Simulation summary

Compound, Space group, Theory, Atomic volume [Å^3/atom]
Ce2Au2O2TeS, Imma, DFT-r2SCAN, 20.1
NiPt2Cu3, Pmmm, DFT (LDA), 12.2